First-principles data

PET-MAD-S 1.6 (machine-learned potential) gives Ta4TiNb4 (#69) a Hill-averaged shear modulus GH of 18.27 GPa, an E_Hill of 52.17 GPa, a largest normal-mode wavenumber at the simulation cell's Brillouin-zone center of 186.3 cm-1, a Ta5Nb4–Ti5Nb4 mixing energy (Fmmm endmembers as reference) of -5.544 meV atom⁻¹, a Voigt-Reuss-Hill Poisson ratio ν_VRH of 0.428 and a longitudinal wave speed cL in a polycrystal of 3.520 km s⁻¹.
r²SCAN+D3(BJ)-ATM predicts that the BaH2TeO2F4(100) surface (#31) (film 8.2 angstroms in thickness) has an E_vac − E_VBM of 7.2 eV.
r2SCAN meta-GGA gives Ba2Al (#12) an a-axis lattice constant of 18.46 Å, a lattice parameter b of 4.622 Å, a lattice constant c of 7.103 Å, a density of 3.374 g/cc, a mean NN distance of 3.255 Å and a conventional unit cell angle β of 101.5 degrees.
SevenNet-l3i5 (machine-learned potential) gives the Ru4Ir4Ni(100) surface (#139) (film 8.0 angstroms in thickness) a γ_surf of 2.6 J m⁻².
r2SCAN meta-GGA gives VTi3C3N (#160) an average DOS within approximately ±0.2 eV of the Fermi level of 0.322 states/eV per atom.
EAM (force field) gives MgPd2Ag6 (#12) (remark: without LO-TO splitting) a highest phonon wavenumber at q = 0 (without LO–TO splitting) of 306 cm-1.
r²SCAN+D3(BJ)-ATM predicts that the SnZrBr6(11-20) surface (#148) (film 17.1 angstroms in thickness) has an E_vac − E_VBM of 6.8 eV.
HSE06 hybrid DFT gives a neutral B vacancy in Y2Pd6B (P4/mmm) (36-atom cell) an average DOS within approximately ±0.4 eV of the Fermi level of 0.196 states/eV per atom.